Simulation summary

Crystal & Space group & Case & Method & Result \\
\hline
trifluoramine & R3m, #160 & - & the Bethe-Salpeter equation for an X-ray absorption spectrum (on r2SCAN's bands) & σ$_{abs}$ at the first F K-edge XAS peak (BSE) 4.80 Mb \\
Ca5Si2N6 & C2/m & - & GGA-PBEsol & formation energy from the elements -1.27 eV atom⁻¹ \\
Li$_3$C$_{20}$Cl & Cmmm, #65 & - & r2SCAN meta-GGA & average volume per atom 11.6 Å³/atom \\
La2Pd15Au2 & R-3m & - & r2SCAN, with independent particles & k$_{film}$(193 nm) 1.61; n$_{film}$(193 nm) 0.95 \\
LaMg$_3$Sb$_3$ & P6$_3$/mmc, #194 & - & HSEsol, of the electrons alone, at long wavelengths & optical birefringence 0.088; optical refractive index 3.228 \\
HfTi$_5$N$_6$ & C2/m, #12 & - & r2SCAN meta-GGA & shear modulus μ 188 GPa; modulus of elasticity in tension 462 GPa \\
Ga$_4$SnO$_8$ & C2/m, #12 & - & Boltzmann equation in the hybrid HSE06 & fractional contribution of the wave-like channel to κ$_{ph}$ at T = 300 K (BTE, HSE06 force constants) 2.73 %; ratio of maximum to minimum directional lattice thermal conductivity at 300 K from the Boltzmann transport equation with HSE06 2.36; lowest directional lattice thermal conductivity at 300 K from the Boltzmann transport equation with HSE06 8.26 W/(m K); mean relative phonon linewidth at 300 K (BTE, HSE06) 1.42 %; average lattice thermal conductivity at 300 K (HSE06) 13.2 W/(m K) \\
MgZnGe$_2$As$_4$ & I$\bar{4}$, #82 & - & r2SCAN+rVV10 & D$_{calc}$ 4.75 g/cm3; formation energy with respect to competing phases 19 meV/atom; cohesive energy 3.25 eV atom⁻¹ \\
Ti$_2$Nb$_2$W$_3$Si$_4$N$_{13}$ & P3m1, #156 & - & r2SCAN meta-GGA & ratio of the second-largest to the largest principal plasma energy 1; solar-weighted absorptance of a planar surface 53 %; visible light transmission (VLT) at 200 nm film thickness 2 %; LSPR quality factor −ε′/ε″ (λ = 555 nm) 0.00; reflectance at 555 nm 14 %; polarization contrast in reflectance at 555 nm 2 points \\
GaAl$_2$Sb$_3$ & I$\bar{4}$m2, #119 & temperature: 300 & Boltzmann equation in r2SCAN+rVV10 & mean phonon thermal conductivity κ$_{ph}$ at 300 K calculated using r2SCAN with van der Waals corrections 37.9 W/(m K); lattice thermal conductivity along the least conductive direction at 300 K (BTE, r2SCAN) 31.46 W/(m K); r2SCAN Boltzmann-transport lattice thermal conductivity anisotropy (highest/lowest direction) at 300 K 1.31; mean relative phonon linewidth at 300 K (BTE, r2SCAN) 0.37 %; relative coherence contribution to the lattice thermal conductivity at 300 K (BTE, r2SCAN) 0.15 % \\
Y$_2$BiTe$_2$ & P4/nmm, #129 & - & r2SCAN+rVV10 & shear modulus μ 33 GPa; modulus of elasticity in tension 82 GPa \\
D03 Ta$_3$W & - & - & r2SCAN meta-GGA & B$_0$ 229 GPa \\
Ba2Sc2O5 & Pbam & - & DD-RSH-CAM with spin-orbit coupling & computed electronic band gap 5.43 eV \\
Cs$_2$Bi$_3$Sb & R$\bar{3}$m, #166 & - & r2SCAN meta-GGA & D$_{calc}$ 7.44 g/cm3; formation energy with respect to competing phases 4 meV/atom; cohesive energy 2.18 eV atom⁻¹; D(E$_F$) 0.372 per eV per atom \\
Co$_2$BeB$_2$ & P4/mbm, #127 & - & r2SCAN meta-GGA & maximum phonon frequency ω$_{max}$ at the Gamma point (no NAC) 844 1/cm; lowest optical phonon frequency 133 1/cm; r.m.s. frequency √⟨ω²⟩ of the vibrational modes 450 1/cm \\
BaCaSn & Pnma, #62 & - & HSE06 hybrid DFT & total magnetic moment per atom 0.00 Bohr magnetons per atom \\